[DFT-HSE06] monoclinic ordered HfTe0.25Se0.75 (C2, No. 5): ΔHf = -1.15 eV per atom
[PET-OMat-S (machine-learned potential)] monoclinic La4NiIr3 (Pm, No. 6): ΔHf = -0.52 eV per atom